Simulation summary

1. dimer-reconstructed (100) face of Si0.5Ge0.5 with OH bound to each dimer's silicon atom and H to its germanium partner, alternating sides along the row, etch step (*Ge)(*GeH)(*Si)Si(OH) + HF(g) + H2O(g) → (*Ge)(*GeH)(*Si)SiF + H2O(g) + H2O(g) (HF replacing OH, with H2O as the proton's relay), reacting Si initially bonded to O (1.66 Å), Si (2.36 Å), Ge (2.40 Å) and Ge (2.47 Å), breaking the 1.66 Å bond, cell area 1.22 nm²: HSE06-D3(BJ)//r2SCAN+rVV10 (remark: its k-points omit Γ, so the gap may be too wide; one random arrangement of the alloy) computed band gap of the thin slab before the reaction step, including surface states 1.89 eV, slab HOMO energy vs. vacuum before the reaction step -4.99 eV, LUMO level of the slab before the etch step (E_vac = 0) -3.10 eV, computed gap between the highest occupied and lowest unoccupied levels of the thin slab, surface states included, after the step and loss of any gaseous product 1.89 eV, E_HOMO of the reacted slab (E_vac = 0, any gas product removed) -5.16 eV, lowest unoccupied eigenvalue of the reacted slab, referenced to the vacuum level, with no gas-phase products present -3.28 eV
2. AlN(0001), with three F for every four top Al atoms, etch step *AlF + HF(g) → *AlF-F + H (on 1 N) (HF splitting its H-F bond), 1.00 nm² cell, site where one nitrogen atom initially has bonds of 1.91, 1.91, 1.91 and 1.91 Å to aluminum: HSE06-D3(BJ)//r2SCAN+rVV10 (remark: one edge is a state of the slab's back; the polar slab has an unscreened field) computed band gap of the thin slab before the reaction step, including surface states 3.95 eV, slab HOMO energy vs. vacuum before the reaction step -9.03 eV, LUMO level of the slab before the etch step (E_vac = 0) -5.08 eV, computed electronic gap of the thin slab model with surface-bound products, counting surface states 3.95 eV